Simulation summary

polar orthorhombic Hf0.5Zr0.5O2 (space group 29) with a cation-site Ce fraction of 6.25%, (111) film, -2% biaxial strain, Hf15Zr15Ce2O64 SQS cell, homogeneous polarization switching via the tetragonal phase by DFT (PBEsol) (remark: not checked against measurements) → polarisation switching barrier 46.2 meV per formula unit, energy of the polarization-reversed state with respect to the starting state, for a fixed dopant arrangement 8.9 meV per formula unit, c-axis spontaneous polarization, half the polarization change on switching 55.4 μC/cm2
polar orthorhombic (Pca21) HfO2 with 6.25% Ce on the cation sites, the dopants filling adjacent cation planes in turn, normal to the b axis, zero stress, Hf30Ce2O64 supercell, lowest-energy unconstrained polarization switching path found for 32 formula units by HSE06 on r2SCAN+rVV10 geometries (remark: not checked against measurements) → polarisation switching barrier 70.5 meV per formula unit
Al0.67Sc0.33N (wurtzite), B content 12.5% of cation sites, zero stress, one Al26Sc16B6N48 SQS supercell, best unconstrained minimum-energy path found for switching 48 f.u. by r2SCAN+rVV10 (remark: not checked against measurements) → polarisation switching barrier 63.8 meV per formula unit
polar orthorhombic ZrO2 (space group 29) with cation-site Y at 6.25% and compensating O vacancies on 1.56% of the O sublattice, (111) film, -2% biaxial strain, Zr30Y2O63 SQS cell, homogeneous polarization switching via the tetragonal phase by DFT (PBEsol) (remark: not checked against measurements) → polarisation switching barrier 26.5 meV per formula unit, energy of the polarization-reversed state with respect to the starting state, for a fixed dopant arrangement 14.4 meV per formula unit, c-axis spontaneous polarization, half the polarization change on switching 50.9 μC/cm2
polar orthorhombic (Pca21) HfO2 with Al on 12.5% of the cation sites, Ce on 6.25% of the cation sites and compensating vacancies on 3.12% of the O sites, stress-free, one quasi-random Hf26Al4Ce2O62 cell, uniform polarization reversal with the polar and spacer layers swapping roles by DFT (LDA) (remark: not checked against measurements) → polarisation switching barrier 29.2 meV per formula unit, energy of the polarization-reversed state with respect to the starting state, for a fixed dopant arrangement 11.7 meV per formula unit, c-axis spontaneous polarization, half the polarization change on switching 41.3 μC/cm2
polar orthorhombic HfO2 (S.G. 29, Pca21), 1.56% O site vacancies, uncompensated, (111) film at +2% biaxial strain, Hf32O63 cell, uniform polarization reversal through the tetragonal structure by DFT (r2SCAN) (remark: not checked against measurements) → polarisation switching barrier 61.7 meV per formula unit, energy of the polarization-reversed state with respect to the starting state, for a fixed dopant arrangement 2.3 meV per formula unit, c-axis spontaneous polarization, half the polarization change on switching 47.0 μC/cm2
GaN (wurtzite), Lu content 16.7% of cation sites, zero stress, one Ga40Lu8N48 SQS supercell, best unconstrained minimum-energy path found for switching 48 f.u. by r2SCAN+rVV10 (remark: not checked against measurements) → polarisation switching barrier 99.6 meV per formula unit
polar orthorhombic (Pca21) ZrO2 with Ga on 12.5% of the cation sites and F on 6.25% of the anion sites, stress-free, one quasi-random Zr28Ga4O60F4 cell, lowest unconstrained path found for polarization reversal in 32 formula units by DFT (r2SCAN) (remark: not checked against measurements; its saddle is one of uniform reversal) → polarisation switching barrier 36.9 meV per formula unit
polar orthorhombic HfO2 (space group 29) with cation-site Mg at 3.12% and compensating O vacancies on 1.56% of the O sublattice, (001) film, -3% biaxial strain, Hf31MgO63 SQS cell, homogeneous polarization switching via the tetragonal phase by HSE06 on r2SCAN+rVV10 geometries (remark: not checked against measurements) → polarisation switching barrier 66.2 meV per formula unit
w-ZnO, (0001) epitaxial film, -3% biaxial strain, polarization reversal of 48 formula units along the lowest path found without constraints by DFT (PBEsol) (remark: not checked against measurements) → polarisation switching barrier 74.5 meV per formula unit
polar orthorhombic HfO2 (space group 29) with a cation-site Sn fraction of 6.25%, zero stress, one Hf30Sn2O64 SQS supercell, best unconstrained minimum-energy path found for switching 32 f.u. by HSE06 on r2SCAN+rVV10 geometries (remark: not checked against measurements) → polarisation switching barrier 71.2 meV per formula unit
Pca2_1 Hf0.5Zr0.5O2:Sc with 6.25% Sc on the cation sublattice and 1.56% compensating plus 1.56% uncompensated V_O on the O sublattice, zero stress, single Hf15Zr15Sc2O62 SQS, homogeneous polarization switching via Pbcm, O ions crossing the cation planes by DFT (PBEsol) (remark: not checked against measurements) → polarisation switching barrier 147.2 meV per formula unit, energy of the polarization-reversed state with respect to the starting state, for a fixed dopant arrangement 7.4 meV per formula unit, c-axis spontaneous polarization, half the polarization change on switching 66.2 μC/cm2
polar orthorhombic HfO2 (space group 29) with cation-site Bi at 12.5% and compensating O vacancies on 3.12% of the O sublattice, zero stress, one Hf28Bi4O62 SQS supercell, best unconstrained minimum-energy path found for switching 32 f.u. by DFT (PBEsol) (remark: not checked against measurements) → polarisation switching barrier 27.2 meV per formula unit
polar orthorhombic HfO2 (space group 29) with cation-site Sc at 18.8% and compensating O vacancies on 4.69% of the O sublattice, mechanically free, single SQS configuration Hf26Sc6O61, uniform polarization flip, spacer layers turn polar and polar layers turn into spacers by DFT (r2SCAN) (remark: not checked against measurements; the polar phase is strongly distorted; a more distorted form of the stress-free polar phase is lower) → polarisation switching barrier 46.3 meV per formula unit, energy of the polarization-reversed state with respect to the starting state, for a fixed dopant arrangement 43.7 meV per formula unit, c-axis spontaneous polarization, half the polarization change on switching 37.1 μC/cm2
wurtzite Al0.75Sc0.25N with substitutional Be (4.17% of cations) and substitutional O (4.17% of anions), zero stress, one Al34Sc12Be2N46O2 SQS supercell, best unconstrained minimum-energy path found for switching 48 f.u. by HSE06 on r2SCAN+rVV10 geometries (remark: not checked against measurements) → polarisation switching barrier 63.0 meV per formula unit
AlN (wurtzite), Gd content 25% of cation sites, zero stress, one Al36Gd12N48 SQS supercell, best unconstrained minimum-energy path found for switching 48 f.u. by r2SCAN+rVV10 (remark: not checked against measurements) → polarisation switching barrier 57.3 meV per formula unit
wurtzite AlN with Zn on 16.7% of the cation sites and V on 8.33% of the cation sites, stress-free, one quasi-random Al36Zn8V4N48 cell, lowest unconstrained path found for polarization reversal in 48 formula units by DFT (PBEsol) (remark: not checked against measurements) → polarisation switching barrier 85.5 meV per formula unit
GaN (wurtzite), B content 6.25% of cation sites, zero stress, one Ga45B3N48 SQS supercell, best unconstrained minimum-energy path found for switching 48 f.u. by DFT (PBEsol) (remark: not checked against measurements) → polarisation switching barrier 112.7 meV per formula unit
polar orthorhombic HfO2 (space group 29) with cation-site Mg at 6.25% and compensating O vacancies on 3.12% of the O sublattice, zero stress, single Hf30Mg2O62 SQS, homogeneous polarization switching via Pbcm, O ions crossing the cation planes by DFT (LDA) (remark: not checked against measurements) → polarisation switching barrier 164.7 meV per formula unit, energy of the polarization-reversed state with respect to the starting state, for a fixed dopant arrangement 18.9 meV per formula unit, c-axis spontaneous polarization, half the polarization change on switching 69.1 μC/cm2
Hf0.5Zr0.5O2, polar orthorhombic phase (Pca21), (111) epitaxial film, biaxial strain of +1%, alloy modelled by one Hf16Zr16O64 SQS, spatially uniform switching by oxygen transit through the metal planes, via Pbcm by HSE06 on r2SCAN+rVV10 geometries (remark: not checked against measurements) → polarisation switching barrier 189.9 meV per formula unit
polar Pca2₁ ZrO2 with cation-site fractions of 3.12% Ca and 3.12% Mo, zero stress, one Zr30CaMoO64 SQS supercell, best unconstrained minimum-energy path found for switching 32 f.u. by HSE06 on r2SCAN+rVV10 geometries (remark: not checked against measurements) → polarisation switching barrier 11.8 meV per formula unit
polar orthorhombic HfO2 (space group 29) with cation-site Ba at 3.12% and compensating O vacancies on 1.56% of the O sublattice, (111) film, 0% biaxial strain, Hf31BaO63 SQS cell, homogeneous polarization switching via the tetragonal phase by DFT (r2SCAN) (remark: not checked against measurements; the tetragonal structure is distorted) → polarisation switching barrier 73.8 meV per formula unit, energy of the polarization-reversed state with respect to the starting state, for a fixed dopant arrangement 51.9 meV per formula unit, c-axis spontaneous polarization, half the polarization change on switching 47.1 μC/cm2
polar orthorhombic HfO2 (space group 29) with a cation-site C fraction of 6.25%, zero stress, one Hf30C2O64 SQS supercell, best unconstrained minimum-energy path found for switching 32 f.u. by HSE06 on r2SCAN+rVV10 geometries (remark: not checked against measurements) → polarisation switching barrier 35.7 meV per formula unit
polar orthorhombic ZrO2 (space group 29) with cation-site Sr at 3.12% and compensating O vacancies on 1.56% of the O sublattice, (111) thin film, in-plane biaxial strain +3%, one Zr31SrO63 quasirandom supercell, homogeneous ferroelectric switching along the polar/spacer layer-exchange path by HSE06 on r2SCAN+rVV10 geometries (remark: not checked against measurements) → polarisation switching barrier 14.5 meV per formula unit